First-principles data

* Co-doped (11-24)[1-100] symmetric tilt grain boundary in hcp Ru, boundary loaded with 1.55 solute atoms per nm²: DFT-r2SCAN (remark: this method missed its lab check) ΔE_seg of the lowest-energy segregation site vs. the most stable bulk Ru site (negative = favourable) -0.41 eV